supported Sb_5 cluster on 1L PtSe2 (1T polytype), adsorption only, no surface reaction
functional: r2SCAN+rVV10
remark: this method missed its lab check; the flat form isn't level
energy of the heaped or upright form relative to the flat-lying form: -1.01 eV

amorphous In2O3, In atom (neighbours O at 2.05, 2.11, 2.16 and 2.19 Å; H at 1.88 Å; nearest metal In at 3.25 Å; 1.88 Å from the defect) at interstitial H (charge -1; as H on metal; nearest metals In at 1.9 Å, In at 2.7 Å, In at 2.9 Å, In at 3.1 Å and In at 3.2 Å)
functional: r2SCAN ΔSCF
remark: not checked against measurements; a learned potential made the glass; usually not the lowest form at this charge; without the cell's charged background, about 0.2 eV higher per unit of positive charge
In 3d core-level binding energy shift relative to the In average in the defect-free film: -0.43 eV

2nd TS for Hf-O cleavage with HF2⁻(aq) as the etching species and the Hf(OH)3-OHf(OH)3 cluster standing in for HfO2, 3 further explicit waters, etchant at 1 mol/L, a path on which the metal first binds the new group; at this point: Hf-F forms
functional: ωB97M-V/SMD//B3LYP-D4
Wiberg bond index (WBI) for the Hf-O bond to the departing group: 0.45
IAO charge on the central Hf atom: 1.75 e
charge of the departing O atom in the intrinsic atomic orbital basis: -0.84 e
forming-bond Hf–F Wiberg index: 0.10

In-Ga-Zn oxide (amorphous, 10:1:1 metal atomic ratio), In atom (with a share of the trapped electrons; neighbours O at 2.19, 2.19, 2.20 and 2.24 Å; nearest metal In at 3.01 Å; 2.76 Å from the defect) at interstitial H (charge -1; as a hydroxyl; nearest metals Ga at 2.7 Å, Zn at 2.7 Å, In at 2.8 Å, In at 3.0 Å and In at 3.2 Å)
functional: r²SCAN
remark: such values missed their lab check, which had only other elements; a learned potential made the glass; it may ionize in a larger cell; metals trap two of the electrons, and in HSE06 such forms are almost never as stable as charge +1; includes a lasting rearrangement of the glass
¹¹⁵In NMR quadrupolar coupling parameter C_Q: -173 MHz
quadrupolar asymmetry parameter η_Q: 0.53

Ru(CO)2 on the Al-terminated (100) surface of RuAl precovered with 16.7 O/nm², surface cell area 1.07 nm²
functional: r2SCAN+rVV10//rev-vdW-DF2
remark: the same calculation in rev-vdW-DF2 missed its lab check on clean surfaces; the surface itself rearranges; the layer rearranges into a lower form than its reference; the layer has a lower arrangement that the search missed
formation energy ΔE_f with respect to solid ruthenium and gaseous CH4, H2O and H2: 3.91 eV

zincite (zinc monoxide), Ag incorporated on the Zn sublattice complexed with a Zn vacancy, charge 0, spin 1/2, about Cs symmetry, nucleus: Ag with 4 O at 1.89 to 2.29 Å, part of the defect, 4.58 Å from the atom with the most spin
functional: r2SCAN on HSE06 geometries
remark: transition-metal guests' couplings missed their lab check
isotropic ¹⁰⁷Ag hf constant: 0.15 MHz
silver-107 anisotropic hyperfine interaction parameter b (with A∥ = a + 2b): -0.36 MHz

β-Si3N4(0001) (6.0 NH2/nm², 6.0 NH/nm²) after adding 2.7 HCl/nm², one impact of a neutral 50 eV Ar atom, incident along the normal, on a line that passes 1.67 Å from Cl 1.9 Å above the top and 1.51 Å from H 0.5 Å above the top, slab at 0 K, depths below the host's highest atom, negative above it
functional: r2SCAN molecular dynamics
remark: one trajectory, not a mean
instantaneous depth of the bombarding particle 0.8 fs into the trajectory: -5.16 Å
instantaneous depth of the bombarding particle 5 fs into the trajectory: -4.51 Å
instantaneous depth of the bombarding particle 9.2 fs into the trajectory: -3.86 Å
instantaneous depth of the bombarding particle 13.4 fs into the trajectory: -3.22 Å
instantaneous depth of the bombarding particle 17.7 fs into the trajectory: -2.58 Å
instantaneous depth of the bombarding particle 22.2 fs into the trajectory: -1.96 Å

alpha-quartz silicon(IV) oxide, Ga incorporated on the Si sublattice complexed with Li at an interstitial site, charge -1, spin 1/2, about C1 symmetry, nucleus: O with 2 Si at 1.60 to 1.61 Å, 3.35 Å from the atom with the most spin
functional: PBEsol on HSE06 geometries
remark: this charge is never the stable one
¹⁷O A_iso: -35.5 MHz
¹⁷O anisotropic hfi parameter (A∥ − a)/2: -1.49 MHz
e²qQ/h for ¹⁷O: -5.33 MHz
atomic spin population (Voronoi partitioning): 0.045 electrons